First-principles data

* Mn2Pd4SnSb (R-3m): DFT (r2SCAN) B0 132 GPa
* ordered BaZn2Ga1.5Al0.5 (P-4m2): DFT (r2SCAN) B0 53 GPa